First-principles data

1. monoclinic ZrO2, Cl_O–Ge_Zr center, charge 0, spin 1/2, on the O site with 3 Zr at a mean 2.09 Å, about C1 symmetry, nucleus: O with 1 Ge at 1.86 Å and 3 Zr at 2.15 to 2.29 Å, 1.86 Å from the atom with the most spin: DD-PBE0 on HSE06 geometries (remark: this charge is never the stable one) ¹⁷O Fermi contact term -47.7 MHz, uniaxial hyperfine constant b of the oxygen-17 nucleus (A∥ = a + 2b) -9.04 MHz, CQ(¹⁷O) -3.51 MHz, atomic spin population (Voronoi partitioning) 0.058 electrons